Calculations on LuNbO4 [P2/c, no. 13] with DFT-PBEsol yield a volume per atom of 11.7 A^3/atom. With HISS, we obtain for WAu5 [Cmmm] a volume per atom of 17.0 A^3/atom. With DFT-PBEsol, we obtain for Y4Zn3In [R-3m] (+1% biaxial strain in the (11-20) plane) a volume per atom of 23.1 A^3/atom. With DFT-PBEsol, we obtain for Pb4HfZr3S12 [Pm] a volume per atom of 23.1 A^3/atom. With optB88-vdW, we obtain for HfGe [P6_3/mmc, no. 194] a volume per atom of 20.9 A^3/atom. With PET-OMat-S (machine-learned potential), we obtain for MgCoGe [P4/nmm, no. 129] a volume per atom of 15.6 A^3/atom. Calculations on FeTi2Si2 [P4/mbm, no. 127] (+1% (100) biaxial strain) with DFT-r2SCAN (remark: doubtful) yield a volume per atom of 14.2 A^3/atom. With DFT-r2SCAN, we obtain for TiNiZn5 [P4/mmm] (+1.6% biaxial strain in the (001) plane) a volume per atom of 14.6 A^3/atom.